Crystal  Symmetry  Case  Functional  Result
AgSeO2F  P21/m  -  SevenNet-0 (machine-learned potential)  volume 17.5 Å³ per atom
TaVCTe2  P3m1  in the unit cell of VTaCSe2  PBEsol+DMFT  largest lasting moment of a d shell in the paramagnet 0.128 μB; largest instantaneous moment of a d shell 1.796 μB; mass enhancement of the quasiparticles 1.103
Cu3Au-type Pt3Hf  -  -  HSE12s  density of states within about 0.2 eV of the Fermi level 0.056 states/eV per atom; shear modulus (Hill average) 125.0 GPa; Young's modulus (Hill average) 321.9 GPa; elastic constant C11 387.4 GPa; elastic constant C12 186.1 GPa; elastic constant C44 144.4 GPa
La6InGa  P-6m2  -  r2SCAN  lattice constant a 7.261 Å; lattice constant c 5.505 Å; density 6.726 g/cm³; mean distance to the nearest neighbour 3.311 Å; shortest distance from Ga to its first shell of neighbours 3.335 Å; longest distance from Ga to its first shell of neighbours 3.634 Å